ωB97X-D3(BJ) run on gaseous TiF4(OH2), name: aquatetrafluorotitanium finished: largest ∠F–Ti–O = 175 degrees
ωB97X-D3(BJ) run on gaseous TiF4(thf)⁻, doublet, anion of: tetrafluoro(tetrahydrofuran)titanium finished: largest ∠F–Ti–O = 172 degrees